| Compound | Space group | System | Theory | Remark | Energy of substitution [eV] |
|---|---|---|---|---|---|
| Sc2GaN3 (scandium gallium nitride) | P-3m1 | silicon on the gallium site, 1/4 substitution | DFT (LDA) | doubtful: it includes the strain energy of another functional's geometry | -0.8 |
| CoNi3Si4 | Pm | Fe substituting for Co, under +2% of biaxial strain in the (100) plane (on the ordered crystal's own axes), 1 in 4 | SevenNet-0 (machine-learned potential) | - | 0.2 |
| SnGe7 (tin germanide) | Pmm2 | antimony on the tin site, 1/4 substitution | LAK | doubtful: it includes the strain energy of another functional's geometry | 0.6 |
| intermetallic RuCu2Al6 | P-3m1 | manganese on the copper site, 1/8 substitution | PET-OMat-S (machine-learned potential) | - | 0.8 |